First-principles data

compound, system, functional, remark, lattice thermal conductivity at 300 K with a boundary scattering length of 20 nm [W/(m·K)], lattice thermal conductivity at 300 K with a boundary scattering length of 100 nm [W/(m·K)], lattice thermal conductivity at 300 K with a boundary scattering length of 1000 nm [W/(m·K)]
4H-carborundum, "Mn-for-Si substitution (Mn_Si), 4H polytype, quasi-cubic (k) Si site, charge +1, 2 unpaired electrons, no free-carrier scattering, 1e20 defects/cm³, averaged over directions", PBEsol (partly with r²SCAN force constants) + T-matrix and Boltzmann transport, "the same calculation in r2SCAN missed its lab check on dopants that give free carriers; the defect's scattering is probably a little low; leaves out scattering by the defect's spin or reorientation; from a small supercell, whose images affect the defect strongly", 24.8, 54.3, 109